First-principles data

formula	system	theory	density of states within about 0.2 eV of the Fermi level [states/eV per atom]	spin polarisation near the Fermi level [%]	largest spin moment on one atom [μB]
SnVS2Se2	sheet, on the lattice of SnHfS2Se2	GGA-PBEsol	0.463	39.11	0.667